{"formula": "AsPTe3", "sg": "C2/m, no. 12", "case": "freestanding sheet, 1 monolayer", "xc": "r²SCAN", "electron affinity [eV]": 4.07}
{"formula": "Ga4AlAs5 (11-20)", "sg": "Cm, no. 8", "case": "film 4.0 angstroms in thickness", "xc": "HSE06@PBE", "electron affinity [eV]": 3.38}
{"formula": "4H-tin(IV) sulfide", "sg": "P63mc, no. 186", "case": "freestanding sheet, number of layers: 2", "xc": "PBEsol+D3(BJ)", "electron affinity [eV]": 5.26, "observed": "SnS2 (P-3m1): electron affinity 4.2 eV"}
{"formula": "w-aluminium nitride (10-10)", "case": "film 10.8 angstroms in thickness", "xc": "r²SCAN", "electron affinity [eV]": 2.64, "observed": "AlN (P63mc): electron affinity 1.9 eV"}
{"formula": "MgZnO2 (11-20)", "sg": "P-6m2, no. 187", "case": "film 8.8 angstroms in thickness", "xc": "revPBE+D3(BJ)", "electron affinity [eV]": 3.32}
{"formula": "BiSbSeTe2", "sg": "C2/m, no. 12", "case": "freestanding sheet, number of layers: 2", "xc": "rev-vdW-DF2", "electron affinity [eV]": 4.76}
{"formula": "rock salt potassium fluoride (001)", "case": "film 10.8 angstroms in thickness", "xc": "PBE+D4", "electron affinity [eV]": 0.64}
{"formula": "portlandite CaH2O2", "case": "freestanding sheet, number of layers: 2", "xc": "r2SCAN+D3(BJ)", "electron affinity [eV]": 0.65}
{"formula": "SnSiGe2 (110)", "sg": "I-42d, no. 122", "case": "film thickness: 8.2 Å, termination: H", "xc": "HSE06@PBE", "electron affinity [eV]": 3.16}
{"formula": "aluminum oxide chloride", "sg": "Pmmn, no. 59", "case": "freestanding sheet, number of layers: 3", "xc": "PBE+D3", "electron affinity [eV]": 2.18}
{"formula": "Al4P3As", "sg": "Cm", "case": "(010) surface, 7.9 Å film", "xc": "r²SCAN", "electron affinity [eV]": 4.23}
{"formula": "InAl2AsSb2 (11-20)", "sg": "P3m1, no. 156", "case": "film 6.6 angstroms in thickness", "xc": "r²SCAN", "electron affinity [eV]": 4.72}